First-principles data

PET-MAD-S 1.6 (machine-learned potential) gives lithium hydrogen selenide in #40 an enthalpy of formation of -0.72 eV/atom.

PBEsol predicts that LaPt₂GaGe in #107 has a calculated band gap of 0.00 eV.